{"formula": "NiMoP", "sg": "P-62m", "xc": "DFT-r2SCAN", "plasma frequency [eV]": 2.7, "root mean square electron velocity on the Fermi surface [×10⁶ m/s]": 0.19, "logarithmic moment ω_ln of the Eliashberg function [meV]": 23, "Allen–Dynes root-mean-square phonon frequency ω_2 [meV]": 28, "electron-phonon coupling constant λ times mean square phonon energy [meV²]": 610, "energy below which phonons contribute 50% of the EPC constant λ [meV]": 22}
{"formula": "Be2CaP2", "sg": "P-3m1", "xc": "DFT-r2SCAN", "remark": "without LO-TO splitting", "highest optical phonon frequency at Γ [cm-1]": 526}
{"formula": "MnMg2F6", "sg": "P-31m", "case": "T/K = 600", "xc": "r2SCAN+U", "upper cut-off frequency enclosing 50% of the integrated spectral thermal conductivity κ(ω) [cm-1]": 90, "upper cut-off frequency enclosing 90% of the integrated spectral thermal conductivity κ(ω) [cm-1]": 257}
{"formula": "SrSi6N8", "sg": "Imm2", "xc": "DFT-r2SCAN", "implicit (volume expansion) part of the temperature derivative of the energy gap at room temperature [meV/K]": -0.03, "lattice expansion contribution to the zero-point renormalization of the band gap [meV]": -3, "thermal expansion contribution to the band gap renormalization at room temperature (including zero-point expansion) [meV]": -11}